Simulation summary

| Compound | Symmetry | Theory | Root mean square Fermi velocity [10⁵ m/s] | Plasma frequency along the a axis [eV] | Plasma frequency for light polarized along b [eV] | ωp,c [eV] |
|---|---|---|---|---|---|---|
| PtGe4 | Ccce | DFT (r2SCAN) | 5.56 | 2.61 | 2.45 | 3.08 |
| Zn4Si | R-3m, No. 166 | DFT (r2SCAN) | 13.53 | 8.98 | 8.98 | 10.15 |